First-principles data

Within PET-MAD-S 1.6 (machine-learned potential), La2SbTe [Fd-3m] (remark: without LO-TO splitting) is found to have a highest optical phonon frequency at Γ of 137 cm⁻¹.